Simulation summary

Compound	Space group	Case	Theory	Remark	Result
tetragonal MnFe3Ni4	I4/mmm	uniaxially strained by +0.5% along [001]	MACE-MPA-0 (machine-learned potential)	-	average volume per atom 11.5 A^3/atom
tetragonal CoNiSi4	P4/mmm	biaxial ε_∥ = -3.6%, (001) plane	revPBE	-	DOS near E_F (about ±0.2 eV) 0.179 states/eV per atom; strain energy per atom 23.13 meV/atom; average in-plane stress (tensile positive) -8.007 GPa
rhombohedral ScZnAlO4	R3m	biaxial ε_∥ = -3%, (0001) plane	PBEsol	-	average volume per atom 10.4 A^3/atom
orthorhombic CdZnSnO4	Pmma	biaxial ε_∥ = -0.8%, (001) plane	PBE	-	longest Sn–X distance (X = first-shell neighbor) 2.165 Å; strain along the (001) plane normal 0.943 %
orthorhombic VS2	Pbcn	-	AM05	-	DOS near E_F (about ±0.4 eV) 0.632 states/eV per atom
hexagonal CsRb2Ni2F9	P6_3/mmc	-	PBE+U	-	length of lattice vector a 6.213 Å; c-axis lattice parameter 14.72 Å
trigonal ordered BiTe0.5Se0.5	P3m1	biaxial ε_∥ = +2.25%, (0001) plane	PBE+D3(BJ)	-	length of lattice vector a 4.416 Å; c-axis lattice parameter 22.54 Å; calculated density 8.175 g/cm^3; mean nearest-neighbor separation 3.035 Å; minimum distance from Bi to its nearest neighbors 2.926 Å; longest Bi–X distance (X = first-shell neighbor) 3.402 Å
rhombohedral ordered Sc0.5Al0.5N	R3m	biaxial ε_∥ = +0.75%, (10-10) plane	mBJ	doubtful: the k-points may have missed a band edge, or a crossing of bands	directional harmonic mean hole mass ⟨1/m_h*⟩⁻¹ 2.507 m0
trigonal ordered Mg0.5Zn0.5O	P3m1	-	PBE	-	lowest q = 0 optical phonon frequency ν_opt (minus sign if imaginary) 129.2 cm^-1
trigonal FeNi5	P-3m1	uniaxially strained by -1.2% along [0001]	PBE	-	length of lattice vector a 2.502 Å; c-axis lattice parameter 12.11 Å; calculated density 8.832 g/cm^3; mean nearest-neighbor separation 2.478 Å; minimum distance from Fe to its nearest neighbors 2.490 Å; longest Fe–X distance (X = first-shell neighbor) 2.502 Å
rhombohedral TaWSi2	R-3m	-	PBE	-	DOS near E_F (about ±0.2 eV) 0.752 states/eV per atom; mean Fermi speed 4.540 10⁵ m/s
orthorhombic Hf2GeTiO8	Pmm2	constrained to the Hf2ZrTiO8 lattice	HSE06	-	calculated energy band gap 2.40 eV
cubic TiSiO4	F-43m	-	PBEsol0	-	calculated minimum direct band gap 6.777 eV
orthorhombic Co2NiPt2CuAl6	Pmm2	under uniaxial strain of +2.4% in the [001] direction, other dimensions fixed	PBEsol	-	DOS near E_F (about ±0.4 eV) 0.401 states/eV per atom; strain energy per atom 6.391 meV/atom; uniaxial normal stress (compression negative) 6.703 GPa
Ca2SnTiO6	P4/mmm	-	PBE	-	lowest q = 0 optical phonon frequency ν_opt (minus sign if imaginary) -166.8 cm^-1
trigonal ordered CuGa0.5Al0.5O2	P-3m1	-	PBEsol	-	VRH shear modulus G 70.38 GPa; Young's modulus (Voigt–Reuss–Hill average) 186.1 GPa; elastic constant C11 267.3 GPa; elastic constant C12 83.86 GPa; elastic constant C13 102.8 GPa
PbO	-	2D form	HSE06	-	ionization potential (IP) 5.14 eV
tetragonal YH2F	P4/mmm	-	vdW-DF-C09	-	formation energy from the elements -1.65 eV/atom
ecandrewsite (ZnTiO3)	-	-	PBE	-	average volume per atom 10.7 A^3/atom
Co2B	I4/mcm	+3% biaxial strain in the (001) plane, other dimensions held	SevenNet-0 (machine-learned potential)	-	strain energy per atom 26.18 meV/atom; average in-plane stress (tensile positive) 15.18 GPa
orthorhombic HfTi2NbSi4	Pmmm	biaxial ε_∥ = +2.4%, (001) plane	PBE	-	average volume per atom 16.1 A^3/atom
trigonal CoAgNi	P3m1	-	MACE-MPA-0 (machine-learned potential)	-	formation energy from the elements 0.27 eV/atom
orthorhombic SnO	Pmn2_1	uniaxially strained by -0.5% along [001]	PBEsol+D3(BJ)	doubtful: it relaxed to a cell whose proportions differ from the given one's by over 8%	lowest q = 0 optical phonon frequency ν_opt (minus sign if imaginary) 82.30 cm^-1
cubic Cs2PbSnBr6	Fm-3m	under uniaxial strain of +1.6% in the [001] direction, other dimensions fixed	HSE06@PBE	-	calculated minimum direct band gap 1.504 eV